Computed values

Co3 Rh1 (space group P21/m), biaxially strained by -4.5% in the (100) plane | LDA | d_max from Rh to its first coordination shell: 2.708 Å | out-of-plane strain ε_⊥ for the (100) orientation: 4.870 %
Co5 Rh2 Ru2 Ta3 (space group Pmm2), biaxially strained by +1.5% in the (001) plane | GGA-PBE | d_max from Rh to its first coordination shell: 2.704 Å | out-of-plane strain ε_⊥ for the (001) orientation: -1.589 %
Cu3 Rh1 (space group Cmmm), biaxially strained by +1.5% in the (001) plane | GGA-PBEsol | d_max from Rh to its first coordination shell: 2.643 Å | out-of-plane strain ε_⊥ for the (001) orientation: -1.322 %
O4 Pt1 Rh1 (space group Pmmm), biaxially strained by -2.4% in the (001) plane | GGA-PBE | d_max from Rh to its first coordination shell: 2.003 Å | out-of-plane strain ε_⊥ for the (001) orientation: 1.442 %